DFT results

Compound; Symmetry; Case; Functional; Remark; Result; measured
monoclinic CuMg4Pd3; C2/m, #12; -; MACE-MPA-0 (machine-learned potential); -; mean atomic volume 16.0 Å³ per atom; -
orthorhombic Au2Nb2Rh; Immm, #71; -; SevenNet-l3i5 (machine-learned potential); without LO-TO splitting; ω_max(Γ) 218 cm^-1; -
orthorhombic Ga3NPSb (100) surface; Imm2, #44; 3.7 Å film; LDA; -; surface energy per unit area 0.55 J/m2; -
orthorhombic Mo3NbV (010) surface; Cmcm, #63; 15.6 Å film; HSE; -; computed energy band gap 0.00 eV; -
monoclinic Te3Zr; P21/m, #11; 2D sheet, 1 layer; HSE06+D3(BJ); -; computed energy band gap 0.00 eV; bulk Te3Zr (monoclinic, P21/m): band gap = 0 eV (a metal, no gap)
tetragonal Al2LaSc (110) surface; P4/mmm, #123; 10.0 Å film; LDA; -; computed energy band gap 0.00 eV; -
hexagonal AsClSe; P63mc, #186; 2D sheet, 1 layer; HSE06+BSE; -; "exciton binding energy (lowest direct state) 0.675 eV; first bright exciton energy EX 2.103 eV"; -
Cu4Al3; R-3; neutral Al vacancy, 28-atom cell; LDA; -; density of electronic states g(E) within roughly 0.4 eV on either side of the Fermi level 0.209 states/eV per atom; -